MnPd (space group #14) was studied in r²SCAN, where its crystallographic density D_x equals 8.97 g/cc, its signed distance to the hull of all other phases (positive above) equals 112 meV per atom, its cohesive energy per atom equals 4.10 eV atom⁻¹ and its density of states at the Fermi level equals 0.38 per eV per atom. Within r²SCAN, PtAlNbO6 (space group P-421m) is found to have a crystallographic density D_x of 7.21 g/cc, a signed distance to the hull of all other phases (positive above) of 34 meV per atom and a cohesive energy per atom of 5.87 eV atom⁻¹.